{"formula": "otavite (cadmium carbonate)", "xc": "rev-vdW-DF2", "calculated minimum vertical band gap [eV]": 3.769}